We ran ωB97M-V//ωB97X-D3(BJ) on the WOF3(AsH3)⁺ + F + 2e⁻ channel in electron ionization of gaseous WOF4(AsH3) (remark: not checked against measurements) and found that its reaction threshold energy from thermochemistry at 0 K is 12.67 eV.
We ran r²SCAN+rVV10 on a shorted capacitor of polar (Pca21) HfO2 (111) between N-ended WN(0001) electrodes (6 cation planes thick, NiAs-type WN strained to fit the film, abrupt single-domain model, polarization counted from cubic fluorite) (remark: not checked against measurements; the electrode is strained by up to 5.0%; an electrode reconstructed) and found that its out-of-plane electric field in the film (negative when opposite to the polarization) is 5.9 MV/cm.
We ran HSE06 + Boltzmann transport with a constant mean free path on SrPt2 (Fd-3m) (r2SCAN structure) (remark: the same calculation in r2SCAN missed its lab check; the mean Hall coefficient's sign depends on the scattering that is assumed) and found that its initial slope dρ_H/dB of the ordinary Hall resistivity at 295 K (negative if electron-like) is -2.53 ×10⁻¹⁰ m³/C.
When Zn in an interstitial position (Zn_i) in γ-InSe (R3m) is calculated with HSE06 (remark: a further charge may be stable; a lower state may be missing; this method missed its lab check), the maximum stable charge state is 2 e and the q_min (lowest stable charge state) is 0.00 e.
When the reaction Mo(NH2)Br* → Mo(HBr)(NH)* on Mo/N-terminated β-Mo2N(001) is calculated with harmonic transition-state theory on optB88-vdW//rev-vdW-DF2 (remark: the same calculation in rev-vdW-DF2 missed its lab check on barriers; only an estimate, as no saddle converged), the decadic logarithm of the backward rate coefficient in s⁻¹ at 300 °C is 12.2.
We ran r2SCAN on vacancy-assisted Mo migration in W2C (P-31m) (W-substitutional, in a pair with V_W, rich limits at Δμ_i = 0 or zero vacancy formation energy, whichever is reached first, without other compounds) (remark: this method missed its lab check; diffusion in real samples may be far faster) and found that its W-rich activation energy for diffusion via equilibrium vacancies is 4.14 eV and its C-rich activation energy for diffusion via equilibrium vacancies is 4.10 eV.
We ran optB88-vdW//rev-vdW-DF2 on Co(CO)(NO)(a) → Co(CO)(a) + NO(a), CoSi(100), Co/Si termination (remark: the same calculation in rev-vdW-DF2 missed its lab check; an earlier saddle may be higher) and found that its transition-state energy relative to the adsorbed reactant is 0.75 eV.
When vacancy-compensated Sm-doped Pca2₁ ZrO2, Sm on 18.8% of cation sites and vacancies on 4.69% of O sites (stress-free, Zr26Sm6O61 SQS supercell, one configuration) is calculated with PBEsol (remark: not checked against measurements; the polar phase is strongly distorted), the ε_∞ (mean) is 5.28.
When an In atom (bonded to 5 O; to 6 O without the defect; 2.18 Å from the defect) at an O vacancy (charge 0; the missing O was bonded to 3 In and 1 Zn; nearest metals Zn at 1.9 Å, In at 2.1 Å, In at 2.2 Å, In at 2.7 Å and Zn at 3.3 Å) in amorphous In-Zn oxide (In:Zn = 1:1) is calculated with r2SCAN (remark: such values missed their lab check, which had only other elements; a learned potential made the glass; the structure isn't a minimum in HSE06; it may ionize in a larger cell), the ¹¹⁵In quadrupolar coupling constant C_Q is -189 MHz and the η (EFG) is 0.16.
When the perovskite modification of KNbO3 (R3m, cell relaxed at zero pressure) is calculated with r²SCAN+rVV10 (remark: not checked against measurements; one mode may be slightly unstable), the effective coordination number of Nb is 5.4, the maximum atomic displacement of Nb relative to its ideal position is 0.18 Å and the maximum atomic displacement of O relative to its ideal position is 0.01 Å.
We ran r2SCAN on Ir (Fm-3m) (under [110] uniaxial tensile stress) and found that its tensile modulus at low strain is 614 GPa.
We ran ωB97M-V//ωB97X-D3(BJ) on gaseous Ti(MeCp)I3 (name: triiodo(methylcyclopentadienyl)titanium) and found that its ΔE_relax (cation, neutral geometry → rearranged cation geometry) is -0.34 eV and its E(anion//anion) − E(anion//neutral) is -0.46 eV.
When Co(0001) with adsorbed SOCl2 and no other surface species or termination layer (coverage 1.19 per nm², reacted: split into S (on Co), O (on Co) and 2 × Cl (on Co), 1 S-O and 2 S-Cl bonds opened) is calculated with rev-vdW-DF2 (remark: the same calculation in r2SCAN+rVV10 missed its lab check), the reactive adsorption energy relative to the gas-phase molecule (negative = exothermic) is -7.20 eV.
When Ni substituting for Si at the Σ11 (113)[1-10] symmetric tilt grain boundary in fluorite NiSi2 (substituting for Si 3.1 Å from the boundary plane, one antisite atom per 0.72 nm²) is calculated with r2SCAN (remark: not checked against measurements), the E_seg relative to a substitutional site in bulk NiSi2 (negative if bound) is 0.73 eV.
When HfCl4 adsorbed on a full inhibitor layer of acetylacetone (enol) (bound by Hacac → C5H7O2* + ½ H2; 3.3 per nm²), less one molecule per cell, on clean Mo(110) (slab cell with a surface area of 1.54 nm²) is calculated with transition-state theory on optB88-vdW//r²SCAN+rVV10 (remark: not checked against measurements; with estimated vibrations), the activation energy for molecular desorption from the Arrhenius equation at 250 °C is 1.32 eV, the 150 °C rate constant for desorption as the intact molecule, as log10(k/s⁻¹) is 1.4, the 250 °C rate constant for desorption as the intact molecule, as log10(k/s⁻¹) is 4.4 and the 350 °C rate constant for desorption as the intact molecule, as log10(k/s⁻¹) is 6.5.
We ran rev-vdW-DF2//r²SCAN+rVV10 on an inhibitor layer of acetic acid (bound by AcOH + OH* → C2H3O2* + H2O) on wurtzite CoO(0001) with 5.7 bridging OH per nm² (a model of native cobalt oxide) (slab cell with a surface area of 1.40 nm²) (remark: r2SCAN+rVV10 missed its lab check on layers' densities and losses; this method nearly closes the oxide's gap) and found that its reaction energy per molecule for raising the grafting density from 0 to 0.7 nm⁻² is -0.84 eV, its reaction energy per molecule for raising the grafting density from 0.7 to 1.4 nm⁻² is -0.88 eV, its reaction energy per molecule for raising the grafting density from 1.4 to 2.1 nm⁻² is -0.85 eV, its reaction energy per molecule for raising the grafting density from 2.1 to 2.8 nm⁻² is -0.96 eV, its reaction energy per molecule for raising the grafting density from 2.8 to 3.6 nm⁻² is -0.92 eV and its reaction energy per molecule for raising the grafting density from 3.6 to 4.3 nm⁻² is -0.95 eV.
When cyclo[C(C(CH2)(CH3))CHCHC(CH3)CHCH]* + O* → cyclo[C(C(CH)(CH3))CHCHC(CH3)CHCH]* + OH* on Ru(0001) is calculated with rev-vdW-DF2 (remark: not checked against measurements), the reaction energy at infinite separation of the adsorbed species is 0.52 eV.
We ran transition-state theory with Eckart tunneling on PBE0-D3(BJ)//ωB97X-D3(BJ) on the gas-phase oxidative addition PtCl2(CO)2 + CH3OH → PtH(CH3O)Cl2(CO)2 (remark: the same calculation in ωB97M-V missed its lab check on rates; may be far slower at low pressure) and found that its log₁₀ of the second-order rate constant (cm³ molecule⁻¹ s⁻¹) in the infinite-pressure limit at 100 °C is -50.4, its log₁₀ of the second-order rate constant (cm³ molecule⁻¹ s⁻¹) in the infinite-pressure limit at 200 °C is -42.9, its log₁₀ of the second-order rate constant (cm³ molecule⁻¹ s⁻¹) in the infinite-pressure limit at 300 °C is -37.9 and its log₁₀ of the second-order rate constant (cm³ molecule⁻¹ s⁻¹) in the infinite-pressure limit at 400 °C is -34.3.
When the reaction P=O + H2O → P(OH)-OH of one molecule with one P=O bond in B- and P-doped silica glass with B:P:Si = 3:2:14 (simulated as Si28B6P4O75) (one typical 1.45 Å bond, attacked P center with r_P–O = 1.45/1.56/1.57/1.61 Å, O of P=O coordinated by 1 P) is calculated with rev-vdW-DF2 on r²SCAN+rVV10 geometries (remark: barely checked against measurements; the glass is a bond-switching model; probably about 0.2 eV too low, to judge by coupled cluster on molecules), the transition-state energy relative to the gas-phase molecule and pristine glass is 0.79 eV and the E_TS − E(lowest state of the molecule beside the bond) is 1.36 eV.
We ran ωB97M-V/SMD//B3LYP-D4 on the second transition state in the aqueous cleavage of the Si-O bond of Si(CH2Cl)(OH)2-OSiH3 (a cluster model of a low-k film or a silane's monolayer) by HF (3 further explicit waters, etchant at 1 mol/L, associative path; at this point: H transfer) and found that its Si–O(leaving group) Wiberg bond index is 0.41, its IAO atomic charge at the Si centre is 1.83 e and its intrinsic atomic orbital (IAO) charge of the departing oxygen is -0.90 e.
When cleavage through a sheet of V on Al sites in the (111) plane of Al (Fm-3m) (3.63 V per nm² or 1 per 4 primitive cells of the plane, neutral cell, cut between atomic planes 2.30 Å apart) is calculated with RPBE on rescaled r²SCAN geometries (remark: not checked against measurements), the change in unrelaxed cleavage energy per V atom with respect to the pristine crystal is 0.46 eV, the rigid-block cohesive strength estimated at the separation of maximum traction in r2SCAN is 12.8 GPa and the relative change in maximum cleavage stress with respect to the pristine crystal, estimated at the separation where the r²SCAN traction peaks is 18.2 %.
We ran PBEsol on rescaled r²SCAN geometries (VASP) on Ge-site Tl at the (111) ESF in Ge (Fd-3m) (charge state -1) (remark: not checked against measurements) and found that its E_seg at the site nearest the fault plane, negative for binding is 0.020 eV and its segregation energy at the lowest-energy site near the fault (negative = bound) is -0.024 eV.
When a C atom (in C2H6N; bonded to 3 H and N; C-N 1.47 Å) of the adsorbed product of the step SiMe3(NMe2) → SiMe3* + NMe2* on bare monoclinic HfO2(-111) (coverage 0.76 per nm²) is calculated with HSE06 ΔSCF on r²SCAN+rVV10 geometries (remark: not checked against measurements; the product may have lower forms), the C 1s BE shift referenced to C attached to 3 H and one N in TMSDMA vapor is -1.13 eV.
We ran PBEsol on HSE06 geometries on a Li-on-Zn substitution (LiZn) in ZnGaInO4 (P2/m) (Ga and Zn ordered in rows, charge 0, spin 1/2, about C1 symmetry, nucleus: O with 1 Ga at 1.91 Å, 1 Li at 2.03 Å and 1 Zn at 2.03 Å, with the most spin) and found that its isotropic part of the ¹⁷O hyperfine tensor is -22.7 MHz, its b(¹⁷O) in A∥ = a + 2b is -79.7 MHz, its ¹⁷O C_Q is -7.04 MHz and its ∫(ρ↑ − ρ↓) dV over the atom's Voronoi cell is 0.537 electrons.